First-principles data

| formula | system | functional | remark | result |
|---|---|---|---|---|
| AlN(0001), with three F for every four top Al atoms | Cl atom (in Cl3Si; bonded to Si; Cl-Si 1.98 Å; one of 2 alike) of reacted SiCl4 (split into Cl3Si (on F) and Cl (on Al)), coverage 1.00 per nm² | HSE06 ΔSCF on r2SCAN+rVV10 geometries | its lab check passed, but had no case like this; the slab has an unscreened polarization field; the slab's own field lowers the top's lines by roughly 0.55 eV against the substrate's; other products may be lower | EB(Cl 2p3/2) (adsorbate-free surface E_vac = 0, calibrated to one experimental line) 206.85 eV |
| (2×1)-reconstructed Si(100) surface with one Si–OH and one Si–H per dimer, all Si–OH on the same side of the row | Cl atom (bonded to Al; accepting an H bond from O) of intact adsorbed AlMe2Cl, coverage 0.85 per nm² | PBEsol ΔSCF on r2SCAN+rVV10 geometries | its lab check passed, but had no case like this | EB(Cl 2p3/2) (adsorbate-free surface E_vac = 0, calibrated to one experimental line) 203.17 eV |
| clean (110) surface of NiAl | Cl atom (bonded to 2 Ni and Al of the surface) of reacted ClF3 (split into Cl (on Al and Ni) and 3 × F (on Al)), coverage 1.08 per nm² | RPBE ΔSCF on r2SCAN+rVV10 geometries | its lab check passed, but had no case like this; other products may be lower | Cl 2p3/2 BE (vs. EF, one-point calibration to experiment) 199.02 eV |
| bare Ru(0001) surface | Cl atom (in ClIn; bonded to In) of reacted InCl3 (split into ClIn (on Ru) and 2 × Cl (on Ru)), coverage 0.99 per nm² | PBEsol ΔSCF on r2SCAN+rVV10 geometries | its lab check passed, but had no case like this; other products may be lower; a charge-transfer final state, so the main line may lie higher | Cl 2p3/2 BE (vs. EF, one-point calibration to experiment) 198.06 eV |
| clean Si-Co-Si trilayer-terminated CoSi2(111) | Cl atom (bonded to S; one of 2 alike) of intact adsorbed SOCl2, coverage 0.91 per nm² | PBEsol ΔSCF on r2SCAN+rVV10 geometries | its lab check passed, but had no case like this; at best metastable, as a reacted form is lower | Cl 2p3/2 BE (vs. EF, one-point calibration to experiment) 197.92 eV |
| pristine monoclinic ZrO2(-111) | Cl atom (in Cl4Si2; bonded to Si; Cl-Si 2.05 Å) of reacted Si2Cl6 (split into Cl4Si2 (on O and Zr) and 2 × Cl (on Zr)), coverage 0.75 per nm² | HSE06 ΔSCF on r2SCAN+rVV10 geometries | its lab check passed, but had no case like this; other products may be lower | EB(Cl 2p3/2) (adsorbate-free surface E_vac = 0, calibrated to one experimental line) 205.75 eV |
| clean NiSi(010) (Pnma setting, b the shortest axis) | Cl atom (bonded to Mo, and to 2 Ni of the surface) of intact adsorbed MoCl5, coverage 0.89 per nm² | PBEsol ΔSCF on r2SCAN+rVV10 geometries | its lab check passed, but had no case like this; the thin slab distorts; the surface is metastable, as it has a lower form; partly dissociated, with a bond stretched by over 18%; at best metastable, as a reacted form is lower | Cl 2p3/2 BE (vs. EF, one-point calibration to experiment) 198.31 eV |
| OH-terminated amorphous HfO2 (6.7 OH nm⁻²) | Cl atom (bonded to Al, and to Hf of the surface) of intact adsorbed AlCl3, coverage 0.84 per nm² | r2SCAN ΔSCF on r2SCAN+rVV10 geometries | its lab check passed, but had no case like this; one small patch, and a learned potential made the glass; a bond of the surface opens | EB(Cl 2p3/2) (adsorbate-free surface E_vac = 0, calibrated to one experimental line) 203.77 eV |